Simulation summary

substitutional Ag on the Al site at the Σ5 (210)[001] symmetric tilt grain boundary in L1₂-ordered Al3Sc (1 solute atom per 1.12 nm²) was studied in RPBE (remark: not checked against measurements), where its min E_seg vs. substitutional solute in bulk Al3Sc (E_seg < 0: segregation favored) equals -0.49 eV.